First-principles data

Task: estimate the r2SCAN result for Al substituting for Zn (site 3 of 4) in CdZnTe2 (space group Cm) (1 in 12) (remark: doubtful: the cell, or its vacuum, may be too small for this result).
Answer: computed widest gap near the Fermi level 0.901 eV

Task: estimate the HSEsol result for a 2D sheet of ZrNCl.
Answer: computed widest gap near the Fermi level 2.867 eV and computed gap between filled and empty levels 2.867 eV